Computed values

* Sr2BiGeS5 in Cmc21: r2SCAN+rVV10 6s-projected electron count per Bi site in the occupied bands 2.0, normalized first moment of the occupied Bi 6s projected density of states about E_F -11.61 eV, 6p-projected electron count per Bi site in the occupied bands 2.2, 4s-projected electron count per Ge site in the occupied bands 1.5, normalized first moment of the occupied Ge 4s projected density of states about E_F -9.53 eV, 4p-projected electron count per Ge site in the occupied bands 2.2
* P4 Ti7 in C2/m: DFT (r2SCAN) bulk modulus 160 GPa
* TiV2Sb in P42/mmc: DFT (r2SCAN) (remark: With all its spins parallel, the crystal lies 40 meV per spin above this order in r2SCAN, which is far less than in the model. So its spins don't follow the model, and none of these values can be relied on) mean atomic spin moment of vanadium including its induced spin density 1.35 Bohr magnetons
* NiSbO2 in C2221: r2SCAN+U conduction-band effective mass along a 0.14 mₑ, effective electron mass in the c direction 0.34 mₑ, b-axis electron effective mass 0.64 mₑ